orthorhombic Ba2SiO4, Sb_Si center, site fraction 1/4 by LDA => calculated widest gap in the density of states around E_F 1.990 eV, calculated highest occupied to lowest unoccupied eigenvalue gap 0.269 eV
thortveitite-type Mn2P2O7 (C2/m), Fe substituting for Mn, 1 in 8 by HSE06 (remark: not the ground state) => calculated widest gap in the density of states around E_F 4.088 eV, calculated highest occupied to lowest unoccupied eigenvalue gap 4.088 eV, total spin magnetic moment of the cell 39 μB, largest local magnetic moment (spin contribution) 4.449 μB
NaGa11S18 (P1) by DD-PBE0 => calculated widest gap in the density of states around E_F 2.995 eV, calculated highest occupied to lowest unoccupied eigenvalue gap 2.995 eV
Sn4GeSi3 (Amm2) by HSE06 => calculated widest gap in the density of states around E_F 0.546 eV, calculated highest occupied to lowest unoccupied eigenvalue gap 0.546 eV
dolomite-type CaCoC2O6, neutral Ca_Co center, supercell of 40 atoms by HSEsol => calculated widest gap in the density of states around E_F 4.383 eV, calculated highest occupied to lowest unoccupied eigenvalue gap 4.383 eV, total spin magnetic moment of the cell 9 μB, largest local magnetic moment (spin contribution) 2.710 μB
NaCl-type MgSe, Cr_Mg center, site fraction 1/16 by HSEsol (remark: doubtful: the run may have ended in a false, metastable or unconverged electronic or spin state) => calculated widest gap in the density of states around E_F 1.226 eV, calculated highest occupied to lowest unoccupied eigenvalue gap 0.480 eV; vs experiment: undoped MgSe (zinc blende, F-43m): band gap = 4.05 eV (300 K)
Sn3GeO8 (Pmmm), neutral V_Sn center (site 1 of 3), supercell of 24 atoms by HSE06 => calculated widest gap in the density of states around E_F 0.594 eV, calculated highest occupied to lowest unoccupied eigenvalue gap 0.000 eV, total spin magnetic moment of the cell 4 μB, largest local magnetic moment (spin contribution) 0.608 μB
Cd2ZnSeTe2 (I-4m2), neutral V_Zn center, supercell of 30 atoms by SCAN => calculated widest gap in the density of states around E_F 1.008 eV, calculated highest occupied to lowest unoccupied eigenvalue gap 0.000 eV